Calculated properties

Q: What does RPBE//rev-vdW-DF2 give for loss of one Cl atom from adsorbed SiClF2 to the surface, forming SiF2* and Cl*, on Si-terminated TaSi2(10-12)?
A: The reaction barrier measured from the adsorbed reactant is 0.45 eV.

Task: estimate the ωB97X-D3(BJ) result for gaseous NiMe⁺ (triplet, cation of: methylnickel).
Answer: Ni–C interatomic distance 1.924 Å